amorphous phase of In-Ga-Zn-O with 1:3:6 cation stoichiometry, Ga atom (bonded to 4 O; 3.59 Å from the defect) at an O vacancy (charge 0; the missing O was bonded to 4 Zn; nearest metals Zn at 1.6 Å, Zn at 1.8 Å, Zn at 1.8 Å, Zn at 2.9 Å and Zn at 3.1 Å) by r2SCAN meta-GGA (remark: such values missed their lab check; a learned potential made the glass) -> quadrupole coupling C_Q of ⁷¹Ga 16.7 MHz, field-gradient asymmetry η 0.41